Simulation summary

| formula | system | theory | remark | energy of the heaped or upright form less the flat-lying form [eV] |
|---|---|---|---|---|
| a 2-atom Cu cluster on bare monoclinic WO3(001) | unreacted with the surface | DFT-PBEsol | the same calculation in r2SCAN+rVV10 missed its lab check; the two forms lie at unlike depths, so it's no preference of shape | 2.07 |
| Zn_3 cluster on the clean RuAl(110) surface | no reaction with the surface | RPBE | the same calculation in r2SCAN+rVV10 missed its lab check | 1.05 |